First-principles data

1. InGaZnO4 (P2/m), Zn on Ga's site next to Zn on Ga's site, Ga and Zn ordered in rows, charge +1, spin 3/2, about Cs symmetry, nucleus: In with 6 O at 2.16 to 2.23 Å, 3.14 Å from the atom with the most spin: DFT-HSE06 (remark: the isotropic part lacks core polarization) smallest-magnitude principal value of the ¹¹⁵In hyperfine tensor -11.1 MHz, indium-115 hyperfine tensor eigenvalue with the second-largest absolute value -11.4 MHz, largest-magnitude principal component of the indium-115 hyperfine interaction -11.8 MHz
2. W_3 on the (101) face of α-cristobalite SiO2, single silanol number 4.9 OH/nm², adsorbed without reacting with the surface: r²SCAN+rVV10 (remark: this method missed its lab check; may include a change of the surface itself; rests on an intact structure that is metastable against reacting with the surface; the flat form isn't level) energy of the heaped or upright form less the flat-lying form -0.11 eV